Calculated properties

crystal & space group & case & method & result \\
\hline
MgMo₀.₇₅Cr₀.₂₅O₄ & C2/m & randomly mixed alloy & HSE06 & calculated electronic band gap 4.06 eV \\
tetragonal Ca₂FeO₃Cl & P4/nmm & (102)-oriented surface, O-terminated, with Fe, Ca, O and O beneath, from the bulk band edges & HSE06 & conduction band minimum below the vacuum level 1.53 eV \\